GGA-PBEsol predicts that Y3Ru2Ge4 (C2/m) (remark: without LO-TO splitting) has a highest phonon wavenumber at q = 0 (without LO–TO splitting) of 291 cm^-1. GGA-PBEsol predicts that ScZn3Zr2 (P4/mmm, No. 123) (remark: without LO-TO splitting) has a highest phonon wavenumber at q = 0 (without LO–TO splitting) of 213 cm^-1. MACE-MPA-0 (machine-learned potential) predicts that As2CaO8V (C2/m, No. 12) (remark: without LO-TO splitting) has a highest phonon wavenumber at q = 0 (without LO–TO splitting) of 876 cm^-1. PET-OMat-S (machine-learned potential) predicts that AlN2Ta (P3m1, No. 156) (remark: without LO-TO splitting) has a highest phonon wavenumber at q = 0 (without LO–TO splitting) of 889 cm^-1. PET-MAD-S 1.6 (machine-learned potential) predicts that BeS5Zn4 (R3m, No. 160) (remark: without LO-TO splitting) has a highest phonon wavenumber at q = 0 (without LO–TO splitting) of 616 cm^-1. GGA-PBEsol predicts that LaTl5S4 (C2/m) (remark: without LO-TO splitting) has a highest phonon wavenumber at q = 0 (without LO–TO splitting) of 252 cm^-1. GGA-PBEsol gives Ag3Au2Cu2 (Cmmm, No. 65) (remark: without LO-TO splitting) a highest phonon wavenumber at q = 0 (without LO–TO splitting) of 241 cm^-1. SevenNet-0 (machine-learned potential) gives Ag2Au2BiSn (I4mm, No. 107) (remark: without LO-TO splitting) a highest phonon wavenumber at q = 0 (without LO–TO splitting) of 110 cm^-1. GGA-PBEsol predicts that CeO6Ti2 (P-31m, No. 162) (remark: without LO-TO splitting) has a highest phonon wavenumber at q = 0 (without LO–TO splitting) of 697 cm^-1. PET-MAD-S 1.6 (machine-learned potential) gives NaMg2AlS4 (I-42m) (remark: without LO-TO splitting) a highest phonon wavenumber at q = 0 (without LO–TO splitting) of 433 cm^-1. PET-OMat-S (machine-learned potential) gives Ge2NiPd2Ru (P4_2/nmc, No. 137) (remark: without LO-TO splitting) a highest phonon wavenumber at q = 0 (without LO–TO splitting) of 285 cm^-1. PET-OMat-S (machine-learned potential) gives CuPd3Zn (Cmcm, No. 63) (remark: without LO-TO splitting) a highest phonon wavenumber at q = 0 (without LO–TO splitting) of 219 cm^-1. GGA-PBEsol gives Ga6RhSr2 (P-3m1, No. 164) (remark: without LO-TO splitting) a highest phonon wavenumber at q = 0 (without LO–TO splitting) of 209 cm^-1. PET-OMat-S (machine-learned potential) gives CsI5Tl4 (Immm, No. 71) (remark: without LO-TO splitting) a highest phonon wavenumber at q = 0 (without LO–TO splitting) of 96 cm^-1. GGA-PBEsol gives NiO5Ti2 (Cmcm, No. 63) (remark: without LO-TO splitting) a highest phonon wavenumber at q = 0 (without LO–TO splitting) of 764 cm^-1. PET-MAD-S 1.6 (machine-learned potential) predicts that TaV5W4 (P4/mmm, No. 123) (remark: without LO-TO splitting) has a highest phonon wavenumber at q = 0 (without LO–TO splitting) of 299 cm^-1.